DFT results

Within PET-OMat-S (machine-learned potential), full-Heusler AlFe₂Ta (+2.4% (110) biaxial strain, out-of-plane dimension fixed) is found to have an E(ε) − E(0) of 22.87 meV/atom and a mean biaxial stress (tension positive) of 11.17 GPa. Within r2SCAN, Pd₂Ti in I4/mmm (+2% [100] uniaxial strain) (remark: doubtful) is found to have an E(ε) − E(0) of -4.282 meV/atom. Within MACE-MPA-0 (machine-learned potential), LiNbO3-type ZnGeO₃ (shear strain of +3.6% between the [11̄00] and [112̄0] directions) is found to have an E(ε) − E(0) of 4.018 meV/atom and a shear stress τ of 3.599 GPa. BSi2P in I-42d (+2.4% uniaxial strain along [100], other dimensions held) was studied in PET-MAD-S 1.6+D3(BJ) (machine-learned potential), where its E(ε) − E(0) equals 5.647 meV/atom and its applied uniaxial stress (σ > 0 for tension) equals 4.915 GPa.